WMoO2S2 (P-6m2), +2% biaxial strain in the (0001) plane, other dimensions held by PBE+D3(BJ) => average distance from each atom to its closest neighbor 2.247 Å, shortest center-to-vertex distance in the S coordination polyhedron 2.387 Å, longest S–X distance (X = first-shell neighbor) 2.387 Å
Pd4Se (P-421c), on the lattice of Pd4S by r2SCAN => average distance from each atom to its closest neighbor 2.425 Å, average distance from the Se site to its 8 nearest neighbors 2.449 Å
niobium diselenide, 2D slab by PBEsol => average distance from each atom to its closest neighbor 2.586 Å, distance between the outermost atomic planes 3.341 Å, cell parameter a 3.420 Å, average distance from the Se site to its 3 nearest neighbors 2.586 Å
CrPdOSe (#6), +1.6% uniaxial strain along [001], other dimensions held by LDA => average distance from each atom to its closest neighbor 2.081 Å, shortest center-to-vertex distance in the Pd coordination polyhedron 2.068 Å, longest Pd–X distance (X = first-shell neighbor) 2.068 Å
BaLaTi$_{2}$O$_{6}$ (#225), +1.12% shear strain between [001] and [110] by LDA => average distance from each atom to its closest neighbor 2.111 Å, shortest center-to-vertex distance in the La coordination polyhedron 2.749 Å, longest La–X distance (X = first-shell neighbor) 2.771 Å
ordered Sn$_{0.5}$Ge$_{0.5}$O$_{2}$ (#31), -2.4% biaxial strain in the (001) plane, other dimensions held by PBE => average distance from each atom to its closest neighbor 1.935 Å, shortest center-to-vertex distance in the Sn coordination polyhedron 2.017 Å, longest Sn–X distance (X = first-shell neighbor) 2.070 Å
Al2GaInSb4 (P-4m2, tetragonal), +2% strain along [110], no Poisson relaxation by PBE => average distance from each atom to its closest neighbor 2.741 Å, shortest center-to-vertex distance in the Ga coordination polyhedron 2.731 Å, longest Ga–X distance (X = first-shell neighbor) 2.731 Å
TaGeSi (#107), on the lattice of MoGeSi by PBE => average distance from each atom to its closest neighbor 2.669 Å, average distance from the Ta site to its 10 nearest neighbors 2.684 Å